1. Ni2In-type SrF2 (space group P63/mmc): r2SCAN+rVV10 theoretical band gap 7.08 eV